W on Cu sites at the coincidence-matched interface of TiN(001) with Al-terminated θ-CuAl2(001), one solute atom per 0.72 nm², matched at 1:4 surface cells, rotated by 0°, TiN strained by 0.3% and 0.3% by RPBE (remark: the same calculation in r2SCAN missed its lab check; an idealized interface, with no sites tried inside the TiN; may depend strongly on the coverage) -> Rice-Wang change in the work of separation per solute atom (negative if embrittling) (solute on the CuAl2 fracture surface) 0.60 eV
N at the coincidence interface of Rh(111) with N-terminated WC-type TaN(0001), one solute atom per 1.00 nm², matched at 16:13 surface cells, rotated by 13.9°, TaN strained by 1.5% and 1.5% by DFT (r2SCAN) (remark: this method missed its lab check; an idealized interface, with no sites tried inside the TaN; the host has moments that may be an artifact; the fracture surfaces are metastable) -> Rice-Wang change in the work of separation per solute atom (negative if embrittling) (solute on the Rh fracture surface) -1.62 eV, change in the work of separation per area (solute on the Rh fracture surface) -0.26 J/m²
Ti at the coincidence interface of Mo(110) with two sheets of graphene, one solute atom per 1.12 nm², matched at 16:22 surface cells, rotated by 6.2°, graphene strained by -0.1% and -2.6% by r²SCAN+rVV10 (remark: the same calculation in r2SCAN missed its lab check; an idealized interface, with no sites tried inside the graphene) -> Rice-Wang change in the work of separation per solute atom (negative if embrittling) (solute on the graphene fracture surface) 4.93 eV, change in the work of separation per area (solute on the graphene fracture surface) 0.71 J/m²
Ga at the Cu(111)/bcc Ta(110) coincidence interface, one solute atom per 0.78 nm², matched at 14:10 surface cells, rotated by 10.2°, Ta strained by 3.1% and -2.7% by DFT (PBEsol) (remark: the same calculation in r2SCAN missed its lab check; an idealized interface, with no sites tried inside the Ta; the conductor would break within itself first) -> Rice-Wang change in the work of separation per solute atom (negative if embrittling) (solute on the Ta fracture surface) 0.21 eV
Sn at the fcc Ir Σ5 (310)[001] symmetric tilt GB, one solute atom per 0.94 nm² by RPBE (remark: only its sign in r2SCAN was checked against measurements) -> Rice-Wang change in the work of separation per solute atom (negative if embrittling) (solute at its most stable site on either fracture surface) -1.80 eV
Ga segregant at the Ti-terminated Mo(110)/TiN(111) coincidence interface, one solute atom per 0.98 nm², matched at 14:13 surface cells, rotated by 0.8°, TiN strained by 0.2% and -2.7% by RPBE (remark: the same calculation in r2SCAN missed its lab check; an idealized interface, with no sites tried inside the TiN) -> Rice-Wang change in the work of separation per solute atom (negative if embrittling) (solute on the Mo fracture surface) -0.81 eV
Ti at the coincidence boundary between Cu (111) and Mo (110), one solute atom per 1.11 nm², matched at 10:8 surface cells, rotated by 5.3°, Mo strained by 0.3% and -1.7% by DFT (PBEsol) (remark: the same calculation in r2SCAN missed its lab check; an idealized interface, with no sites tried inside the Mo; the conductor would break within itself first) -> Rice-Wang change in the work of separation per solute atom (negative if embrittling) (solute on the Mo fracture surface) 0.71 eV
Zn at the coincidence interface of Rh(111) with N-terminated TiN(111), one solute atom per 1.00 nm², matched at 16:13 surface cells, rotated by 13.9°, TiN strained by -0.4% and -0.4% by RPBE (remark: the same calculation in r2SCAN missed its lab check; an idealized interface, with no sites tried inside the TiN) -> Rice-Wang change in the work of separation per solute atom (negative if embrittling) (solute on the Rh fracture surface) -0.22 eV